Calculated properties

Zn2MoO4(SeO3) [P21]; r2SCAN+rVV10; a-axis length 5.142 angstrom; unit cell dimension b 8.162 angstrom; c 7.146 angstrom; crystallographic angle β 98.09 °
copper(II) metaarsenite (CuAs2O4) [P42/mbc]; HSEsol; a-axis length 8.603 angstrom; c 5.508 angstrom [experiment: a = 8.592, c = 5.573 Å (trippkeite)]